{"formula": "C16H8O10V2", "sg": "I4122", "xc": "r2SCAN+rVV10", "largest spin moment within a sphere [μB]": 1.47, "mean spin splitting in the top 1 eV of filled states [eV]": 0.009, "mean spin splitting in the bottom 1 eV of empty states [eV]": 0.008, "best other order less best altermagnet [meV per magnetic atom]": 0.0}